Formula, Symmetry, Case, Functional, Result
Co14Pd, "P4_2/mnm, No. 136", -, DFT-r2SCAN, atomic volume 11.3 Å³/atom
VSe2I2, "C2/m, No. 12", (110) surface, r2SCAN+rVV10, specific surface energy 0.22 J m-2
1:2 ordered perovskite barium calcium niobate, -, -, DFT-HSE06, calculated min. direct gap 4.43 eV; calculated band-gap energy (incl. SOC) 4.29 eV
ScTe2, "Immm, No. 71", -, r2SCAN+rVV10, atomic volume 27.0 Å³/atom